Cu2Pt (space group P-3m1), (11-20) slab, t_film = 4.0 Å by HSE06 → DOS near EF (about ±0.2 eV) 0.447 states/eV per atom
Al2ZnTi3 (space group P4/mmm), (101) slab, t_film = 10.8 Å by LDA → DOS near EF (about ±0.2 eV) 1.066 states/eV per atom
Ni3Mg2B (space group R-3m), neutral missing Mg atom, vs. pure elements, 24 atoms/cell by LDA (remark: doubtful: it includes the strain energy of another functional's geometry) → energy of formation 1.77 eV
Zn6TaTi2 (space group P6/mmm), (10-10) slab, t_film = 6.3 Å by HSE06 → DOS near EF (about ±0.2 eV) 0.556 states/eV per atom
ordered In0.125Ga0.875P0.875As0.125 (space group Cm), neutral As-on-P antisite defect (site 3 of 4), vs. pure elements, 32 atoms/cell by PET-OMat-S (machine-learned potential) → energy of formation 0.21 eV
YLa4Mg3 (space group P4/mmm), Ba on the La site (13-fold site), 1-in-16 replacement by r2SCAN+D3(BJ)-ATM+SOC → DOS near EF (about ±0.4 eV) 1.149 states/eV per atom
BaSr2Mg (space group C2/m), neutral Sr-on-Ba antisite, 32-atom cell by HISS → DOS near EF (about ±0.4 eV) 0.959 states/eV per atom
Ga2Cd2ZnLa2 (space group Cm) by HSE12 → calculated energy gap 0.00 eV
AuCu2Ag (space group P4/mmm) by r²SCAN → calculated density 12.41 g/cm^3, mean NN distance 2.695 Å, average distance from Cu to its 12 nearest neighbors 2.740 Å, average distance from Ag to its 12 nearest neighbors 2.740 Å
SrHOBr (space group P6_3mc) by WC → electron band mass 0.35 m₀
Ir3Rh2CoSr3Ge6 (space group F222) by r²SCAN → calculated energy gap 0.00 eV
ZnAu2Sc (space group Fm-3m), Nb on the Sc site, 12.5% Nb-doped by r²SCAN → a-axis length 6.517 Å, average nearest-neighbor distance at the 8-coordinate dopant site 2.789 Å, relative change in mean atomic volume -0.436 %
GaNiYb (space group Pnma), (001) slab, t_film = 14.7 Å by PBEsol → vacuum work function 2.91 eV
KICl2 (space group R-3m), Se on the I site, 1-in-7 replacement by PBEsol → net μ_spin per cell 1 μ_B, largest on-site spin moment 0.505 μ_B
Cu4YMg (space group F-43m), Pt on the Cu site, 1-in-16 replacement by r²SCAN → substitution energy E_sub -1.52 eV
Co4Fe3 (space group R-3m), neutral missing Fe atom (next to 8 Co), cell size N_atoms = 28 by r²SCAN → DOS near EF (about ±0.4 eV) 0.516 states/eV per atom, spin polarisation near the Fermi level -49.23 %, net μ_spin per cell 59.55 μ_B, largest on-site spin moment 2.920 μ_B
Mo3Ta2 (space group I4/mmm) by optB86b-vdW → DOS near EF (about ±0.4 eV) 0.562 states/eV per atom
Pd3CaGe2 (space group P6_3/mmc), neutral missing Pd atom (12-fold site), cell size N_atoms = 36 by r²SCAN → mean outward NN displacement Δr around the defect -0.031 Å, largest displacement magnitude among host-lattice atoms 0.237 Å
triclinic TlSbS2, Te on the S site (site 4 of 4), 1-in-16 replacement by RS-DDH → calculated maximum bandgap in the neighbourhood of the Fermi energy 1.290 eV, calculated gap between the highest occupied and lowest unoccupied levels 1.290 eV; vs experiment: undoped TlSbS2 (P-1): band gap = 1.54 eV (300 K, indirect, electroabsorption)
Pd3FeTi4 (space group P4/mmm) by PBEsol → DOS near EF (about ±0.2 eV) 1.011 states/eV per atom, G_VRH 56.57 GPa, isotropic Young's modulus in the Voigt–Reuss–Hill (VRH) scheme 153.7 GPa, C11 273.4 GPa, C12 109.6 GPa, C13 146.6 GPa
CsFeF4 (space group P4/nmm), neutral Cs vacancy (site 1 of 2), 24-atom cell by SCAN+rVV10 (remark: not the ground state) → calculated maximum bandgap in the neighbourhood of the Fermi energy 0.691 eV, calculated gap between the highest occupied and lowest unoccupied levels 0.000 eV
Ba2InSe4 (space group P21/m) by PBEsol → calculated energy gap 0.00 eV
HgSnS2 (space group P-1), (110) slab, t_film = 9.2 Å by LDA (remark: doubtful: it includes the strain energy of another functional's geometry) → surface energy per unit area 0.35 J m⁻²
Mg4Co (space group C2/c), (001) surface, 3.9 Å film by HSE06 → DOS near EF (about ±0.2 eV) 0.449 states/eV per atom, spin polarisation near the Fermi level -9.50 %, largest on-site spin moment 1.737 μ_B
AlCu4Y5 (space group P4/mmm), (110) slab, t_film = 9.7 Å by MACE-MPA-0 (machine-learned potential) → surface energy per unit area 0.98 J m⁻²
SnGa2Mn2, (0001)-cut slab, ≈15-Å-thick layer with the outermost Ga substituted by Al, indices in the ordered crystal's lattice basis by PBEsol → magnetic moment per atom 0.92 μ_B/atom
CdI2-type SiS2 (space group P-3m1), Se substituting for S, 1 in 36 by HSE06+D3(BJ) → calculated maximum bandgap in the neighbourhood of the Fermi energy 2.090 eV, calculated gap between the highest occupied and lowest unoccupied levels 2.090 eV
SrCaTe4 (space group P4/nbm), (100) surface, 13.7 Å film by r²SCAN → conduction band minimum below the vacuum level 3.81 eV
Al11NaN12 (space group P1), middle impurity pair by r²SCAN (remark: doubtful: a label or description may not fit the structure that was computed) → shortest Na–Na distance 4.423 Å
CoNbTa (space group Fmmm), (110) slab, t_film = 4.3 Å by r2SCAN+rVV10 → vacuum work function 4.18 eV
InBiS3 (space group Pnma), (001) slab, t_film = 13.0 Å by HSE06 → conduction band minimum below the vacuum level 3.93 eV
SnTi2 (space group P6_3/mmc) by HSEsol → DOS near EF (about ±0.4 eV) 0.447 states/eV per atom